At the r2SCAN+rVV10 level, tetragonal P42/nmc ZrO$_2$ with In substituting 6.25% of the cation sites and charge-compensating vacancies on 1.56% of the O sites (zero external stress, random alloy modelled by one Zr$_{30}$In$_2$O$_{63}$ SQS) (remark: not checked against measurements) shows a shortest lattice parameter of the pseudocubic cell of 5.086 Å, an intermediate-length cell edge in the pseudocubic setting of 5.088 Å and a longest pseudocubic lattice constant of 5.194 Å.
At the r2SCAN ΔSCF on r2SCAN+rVV10 geometries level, a Cl atom (bonded to Ta, and to Ga of the surface) of intact adsorbed TaCl5 on bare a-InGaZnO$_4$ (coverage 0.86 × 10¹⁴ cm⁻²) (remark: not checked against measurements; one small patch, and a learned potential made the glass; partly dissociated, with a bond stretched by over 18%; a bond of the surface opens) shows a Cl 2p3/2 binding energy shift vs. Ta-bonded Cl in gaseous TaCl$_5$ (Cl–Ta bond length 2.32 Å) of -0.10 eV, an initial-state part of the Cl 2p3/2 shift (relative to Cl bonded to Ta in gaseous TaCl5, 2.32 Å from its heavy neighbour) of 0.73 eV and a final-state (screening) part of the Cl 2p3/2 shift (relative to Cl bonded to Ta in gaseous TaCl5, 2.32 Å from its heavy neighbour) of -0.83 eV.
At the r2SCAN ΔSCF on r2SCAN+rVV10 geometries level, a Cl atom (bonded to Ir of the surface) of reacted Si2Cl6 (split into Cl2Si (on Ir and O), Cl3OSi (with O from the slab, on Ir) and Cl (on Ir)) on Ir(111) with a quarter monolayer of O adsorbed at fcc hollows in a (2×2) pattern (coverage 0.98 × 10¹⁴ cm⁻²) (remark: its lab check passed, but had no case like this; other products may be lower) shows an E$_B$(Cl 2p3/2) (E$_F$ = 0, calibrated to one experimental line) of 196.94 eV.
At the HISS level, V_O with H and F added, near the amorphous HfO$_2$/amorphous InGa$_3$Zn$_2$O$_8$ interface (in the amorphous HfO$_2$, 0.2 Å away from interface 1) (remark: one site in one model; includes a wider rearrangement of the stack; a lower structure may be missing; not checked against measurements) shows a binding energy (positive if bound) relative to a free H atom and a free F atom (charge +2 before and after) of 7.48 eV, a binding energy (positive if bound) relative to a free H atom and a free F atom (Fermi level at the VBM of amorphous InGa3Zn2O8) of 7.48 eV, a binding energy (positive if bound) relative to a free H atom and a free F atom (Fermi level at mid-gap of amorphous InGa3Zn2O8) of 7.48 eV and a binding energy (positive if bound) relative to a free H atom and a free F atom (Fermi level at the CBM of amorphous InGa3Zn2O8) of 7.48 eV.
According to transition-state theory on RPBE//r2SCAN+rVV10, the reaction O-InMe2* + H2O → O-InMe(OH)* + CH4 (co-reactant's ligand exchange; following O-H* + InMe3 → O-InMe2* + CH4; the grafted In is bonded to one O and one OH of the surface) on hydroxylated wz-ZnO(0001) with 5.6 bridging OH per nm² (periodic surface cell, 1.08 nm²) (remark: r2SCAN+rVV10 missed its lab check on barriers; the polar slab has an unscreened field) has a log10 of the number of barrier crossings per second per free site from the gas at 1 Torr, 200 °C of -3.0, a log10 of the number of barrier crossings per second per free site from the gas at 1 Torr, 300 °C of -2.3, a log10 of the number of barrier crossings per second per free site from the gas at 1 Torr, 400 °C of -1.8, a log10 of the rate constant in s⁻¹ from the adsorbed state at 100 °C of -0.5, a log10 of the rate constant in s⁻¹ from the adsorbed state at 200 °C of 2.2 and a log10 of the rate constant in s⁻¹ from the adsorbed state at 300 °C of 4.0.
According to DD-PBE0, one F atom replacing one O atom in a-In$_2$O$_3$ (at the oxygen site with four indium nearest neighbours at 2.10, 2.18, 2.21 and 2.22 Å prior to defect formation) (remark: a learned potential made the glass; not checked against measurements; one site in one model; includes a lasting rearrangement of the glass) has a transition level ε(+1/-1) measured down from the CBM of -0.78 eV.
At the LC-ωPBE-D3(BJ)/SMD//B3LYP-D4 level, the aqueous reaction NH2OH + Zr(OH)3(OZr(OH)3) → Zr(OH)3(ONH2) + Zr(OH)4 (undissociated molecules at 1 mol/L in pure water, no explicit solvent) (remark: checked against only a few measurements) shows a Gibbs free energy of reaction at 25 °C of -14.9 kJ mol⁻¹.
According to transition-state theory on HSE06-D3(BJ)//r2SCAN+rVV10, the reaction O-H* + Hf(NMe2)4 → O-Hf(NMe2)3* + HNMe2 (Hf(NMe2)4 = tetrakis(dimethylamido)hafnium) at a full inhibitor layer of chlorotrimethylsilane (bound by SiMe3Cl + H* → SiC3H9* + HCl; 2.5 per nm²), less one molecule per cell, on amorphous HfO$_2$ with 6.7 OH/nm² (at a gas pressure of 10 Pa, in a 1.19 nm² simulation cell) (remark: not checked against measurements; from a constrained structure, not a true saddle; one patch of a glass that a learned potential made; with estimated vibrations) has a log10 of net reaction events per site per second at 150 °C, disregarding competing reactions of 4.1, a log10 of net reaction events per site per second at 250 °C, disregarding competing reactions of 4.1 and a log10 of net reaction events per site per second at 350 °C, disregarding competing reactions of 3.7.
According to r2SCAN, an O atom (bonded to 3 In and 1 Zn; 3.34 Å from the defect) at an O vacancy holding one H (charge +1; as H on metal; the missing O was bonded to 3 In and 1 Ga; nearest metals In at 2.0 Å, In at 2.2 Å, In at 2.3 Å, Ga at 2.8 Å and Zn at 3.2 Å) in amorphous In-Ga-Zn-O (In:Ga:Zn = 3:1:2) (remark: such values missed their lab check; a learned potential made the glass) has a C_Q(¹⁷O) of 4.02 MHz and an electric field gradient asymmetry parameter of 0.20.
At the r2SCAN level, interfacial Cu at coincident Ru(0001)/w-AlN(000$\bar{1}$) (N-terminated) (interfacial solute density of one atom per 0.76 nm², 4:3 surface cells in coincidence at 30°, AlN side strained by 0.5% and 0.5%) (remark: not checked against measurements; an idealized interface, with no sites tried inside the AlN; includes a transfer of charge that parted faces wouldn't have) shows a free-surface segregation energy of a solute from a substitutional site in bulk Ru to the AlN fracture surface (negative if bound) of -1.06 eV.
At the HSE06 level, host Zn-O bond close to the interface of an amorphous Al$_2$O$_3$ film on amorphous In$_3$GaZn$_2$O$_8$ (0.6 Å into the amorphous In3GaZn2O8 from interface 2, total charge 0, reaction: Zn-O + H2 → Zn-H + H-O) (remark: one path at one site in one model; may include a change elsewhere in the stack; the reactants have a lower arrangement; not checked against measurements) shows an initial-state energy relative to the isolated neutral site and gas-phase H$_2$ of 1.68 eV.
At the r2SCAN-D4//ωB97X-D3(BJ) level, the gas-phase dissociative ionization e⁻ + SiMe(SiH3) → Si(SiH3) + CH3⁺ + 2 e⁻ (remark: not checked against measurements) shows a 0 K thermochemical threshold energy of 12.97 eV.
At the r2SCAN ΔSCF level, the N-C pair (N$_{\mathrm{O}}$–C$_{\mathrm{O}}$) in β-Ga$_2$O$_3$ (space group C2/m) (charge -1, on the O site with 3 Ga at 1.84 to 1.94 Å, atom: C with 1 N at 1.56 Å and 3 Ga at 1.93 to 1.97 Å, part of the defect) (remark: such values missed their lab check) shows a C 1s initial-state CLS vs. C_i (q = +4) of -8.40 eV.
At the scalar-relativistic MP2 level, an isolated pair of neutral B and O atoms (lowest electronic state found, relative to the separate atoms) (remark: not checked against measurements) shows a pair potential V(r) at r = 0.6 Å of 67.25 eV, a pair potential V(r) at r = 0.7 Å of 30.40 eV, a pair potential V(r) at r = 0.8 Å of 10.09 eV, a pair potential V(r) at r = 0.9 Å of -0.672 eV and a pair potential V(r) at r = 1 Å of -6.022 eV.
At the LDA level, antipolar orthorhombic Pbca ZrO$_2$ with an yttrium cation fraction of 6.25% and a compensating oxygen-vacancy concentration of 1.56% of O sites (coherent with the (111) plane of the polar phase at +3% biaxial strain, in its own most stable orientation, one SQS supercell (Zr$_{30}$Y$_2$O$_{63}$)) (remark: not checked against measurements) shows a ΔE relative to the m-phase film of 34.0 meV per formula unit.
According to r2SCAN+rVV10, tungsten cluster containing 5 atoms, supported on ruthenium(0001) (lowest total energy among the structures sampled, no cluster-surface reaction) (remark: this method missed its lab check) has an energy released per atom when isolated adatoms aggregate into the cluster (positive if exothermic) of 0.09 eV, an energy cost of splitting off one atom as an isolated adatom of 0.49 eV, an energy per atom above the bulk-metal reference of 1.42 eV, a binding energy per atom relative to free atoms (positive = bound) of 6.93 eV and a binding energy relative to separate adsorbed clusters of 3 and 2 atoms (positive if bound) of 0.79 eV.